Calculated properties

At the PET-MAD-S 1.6 (machine-learned potential) level, TiSn2 (I4/mcm) (remark: doubtful; without LO-TO splitting) shows a highest Γ-point phonon frequency of 285 cm-1.
At the HSE06 level, rhombohedral LiMgH3 (No. 161) shows a calculated energy band gap of 5.16 eV.
According to r²SCAN, rhombohedral InGaP2 (No. 160) has a volume per atom of 23.0 Å³ per atom.
At the HISS level, monoclinic Rb2Pb2S3 (No. 12) shows a bulk modulus K of 15 GPa.
According to r²SCAN, cubic CuZn3Te4 (No. 215) (-2% biaxial strain in the (110) plane) has a density of electronic states g(E) within roughly 0.2 eV on either side of the Fermi level of 0.476 states/eV per atom, an energy difference ΔE with respect to the unstrained lattice of 5.878 meV/atom and an average in-plane normal stress (+ tensile, − compressive) of -1.762 GPa.
According to r²SCAN, InAl7As5P3 (R3m) has a direction-averaged hole mass mh (harmonic mean) of 0.326 m_e.
At the MACE-MPA-0 (machine-learned potential) level, NiAs-type CrS (on the lattice of NbS) (remark: without LO-TO splitting) shows a highest Γ-point phonon frequency of 207 cm-1.
According to MGGAC, monoclinic ScWN3 (No. 11) has an electron effective mass of 0.75 m_e.